Calculations on Ti2Al3InN6 (P1, No. 1) with PET-OMAD-S (machine-learned potential) yield a polycrystalline shear modulus in the Voigt-Reuss-Hill approximation of 71.88 GPa, an E_Hill of 190.0 GPa, a Poisson's ratio ν_H in the Hill approximation of 0.322, a polycrystalline P-wave velocity of 7.874 km/s, a S-wave velocity of the polycrystalline material of 4.037 km/s and a θ_D from elastic constants of 591.6 K.
Calculations on CrPt6Pb (P4/mmm) with LDA yield a DOS within ~0.2 eV of E_F of 1.112 states/eV per atom, a spin polarization around the Fermi energy of 57.74 %, a largest local magnetic moment (spin contribution) of 2.421 μB, a magnetocrystalline anisotropy energy (positive for an easy axis) of 0.387 meV atom⁻¹, a volumetric magnetocrystalline anisotropy K_mc (positive for easy axis, negative for easy plane) of 3.965 MJ/m³ and an orbital magnetic moment of the most magnetic element of 0.221 μB.
Calculations on BaSrAg2Sb2 (P-3m1, No. 164) with GW (G0W0 from r²SCAN) yield a calculated VBM–CBM gap of 0.5 eV.
With r²SCAN+D3(BJ), we obtain for Hg3Bi2S2Cl8 (C2/m, No. 12) (+0.8% biaxial strain in the (100) plane) a longest Hg bond length in the first coordination shell of 2.417 Å and a (100) out-of-plane strain of -0.664 %.
With PBEsol, we obtain for Y3LuTe2SeS (Pm, No. 6) a calculated density of 6.861 g/cc, an average nearest-neighbor distance ⟨d_NN⟩ of 2.782 Å, a cell length a of 7.081 Å, a unit cell dimension b of 4.036 Å, a unit-cell parameter c of 7.222 Å and a β (conventional cell) of 108.7 degrees.
With LDA, we obtain for Hf3NbO8 (Cmmm, No. 65) a DOS within ~0.4 eV of E_F of 0.397 states/eV per atom.
With HISS, we obtain for UNi4Al (F-43m, No. 216) a DOS within ~0.2 eV of E_F of 0.582 states/eV per atom.
Calculations on ScCuF6 (R-3m, No. 166) with r2SCAN (remark: doubtful) yield a reciprocal of the direction-averaged inverse hole effective mass of 1.415 mₑ.
With r²SCAN+D3(BJ), we obtain for C3H5N3O8 (Cmc21) a formation energy from the elements of -0.3 eV/atom.
With r2SCAN, we obtain for HfTiCu (P4/nmm, No. 129) a volume per atom of 17 Å^3/atom.
With HLE17, we obtain for Ga3AlN3P (R3m, No. 160) (Cm order with 50% unlike pairs) a calculated VBM–CBM gap of 0.5 eV.
With MS-PBEl, we obtain for ZrNbSe3Te (Pm, No. 6) (-1.5% biaxial strain in the (001) plane) a DOS within ~0.4 eV of E_F of 0.473 states/eV per atom.